Within PBE0-D4//rev-vdW-DF2, solid Dy(C17H29)2(BH4) (C17H29 has SMILES CC(C)(C)c1cc(C(C)(C)C)[c-](C(C)(C)C)c1) (molecular crystal, sp. gr. C2/c, Z(primitive) = 2) (remark: the same calculation in rev-vdW-DF2 missed its lab check on differences between like compounds) is found to have a ΔE_sub (static, no vibrations) of 130.4 kJ mol⁻¹, a ΔH_subl at 298 K (est., static energy less 2RT) of 125.5 kJ mol⁻¹ and a ΔE_disp (D4 part of the static sublimation energy) of 158.8 kJ mol⁻¹.
the sublimation 1/4 Zn4(C7H14NO2)4(Me)4(s) → ZnC8H17NO2(g) (C7H14NO2 has SMILES CC(C)N(C(=O)[O-])C(C)C) (P41 molecular crystal, primitive cell of 4 formula units) was studied in r²SCAN-D4//rev-vdW-DF2 (remark: the same calculation in rev-vdW-DF2 missed its lab check on differences between like compounds), where its ΔE_sub (static, no vibrations) equals 137.6 kJ mol⁻¹ and its ΔH_subl at 298 K (est., static energy less 2RT) equals 132.6 kJ mol⁻¹.
Within PBE0-D4//rev-vdW-DF2, solid Ti(C17H29)(C7H7) (C17H29 has SMILES CC(C)(C)c1cc(C(C)(C)C)[c-](C(C)(C)C)c1, C7H7 has SMILES C1=CC=C[CH-]C=C1) (hypothetical P21/c molecular crystal with 4 formula units in the primitive cell, packing taken from the Zr analog) (remark: the same calculation in rev-vdW-DF2 missed its lab check on differences between like compounds) is found to have a ΔE_sub (static, no vibrations) of 98.3 kJ mol⁻¹, a ΔH_subl at 298 K (est., static energy less 2RT) of 93.4 kJ mol⁻¹ and a ΔE_disp (D4 part of the static sublimation energy) of 124.2 kJ mol⁻¹.
Within rev-vdW-DF2, solid Ti(C16H29Si)(C7H7) (C16H29Si has SMILES Cc1c(C(C)C)c(C(C)C)c(C)[c-]1[Si](C)(C)C, C7H7 has SMILES C1=CC=C[CH-]C=C1) (molecular crystal, space group Cmce, 4 formula units per primitive cell, hypothetical packing copied from the Zr analogue) (remark: this method missed its lab check on differences between like compounds; this functional's sublimation energies depend on the pseudopotentials) is found to have a ΔE_sub (static, no vibrations) of 136.0 kJ mol⁻¹, a ΔH_subl at 298 K (est., static energy less 2RT) of 131.1 kJ mol⁻¹, a cohesive energy of the crystal relative to unrelaxed molecules of 141.9 kJ mol⁻¹ and a conformational energy change from the in-crystal to the relaxed gas-phase geometry of -5.8 kJ mol⁻¹.